Within r2SCAN meta-GGA, an In atom (neighbours O at 2.10, 2.11, 2.14, 2.21 and 2.38 Å; nearest metal Zn at 2.75 Å; 5.88 Å from the defect) at an O vacancy holding one H (charge 0; as H on metal; the missing O was bonded to 2 In and 1 Ga; nearest metals Ga at 1.6 Å, In at 2.3 Å, In at 3.2 Å, Ga at 3.3 Å and In at 3.6 Å) in low-density amorphous InGaZnO₄ (4.75 g/cm³) (remark: a learned potential made the glass; this form is never the stable one in HSE06) is found to have a s-projected atomic spin population (PAW sphere) of 0.004 electrons, an atomic p spin population (PAW sphere) of 0.003 electrons and a d-orbital spin population in the atom's PAW sphere of 0.001 electrons.